DFT results

| Compound | Case | Functional | Net spin on all the B atoms [electrons] | Net spin on all the N atoms [electrons] | Net spin on all the Si atoms [electrons] |
|---|---|---|---|---|---|
| h-BN | Si atom occupying a B lattice site, spin-1/2 defect with charge 0, symmetry close to C3v, in the experimental host lattice | HSE | 0.10 | 0.31 | 0.58 |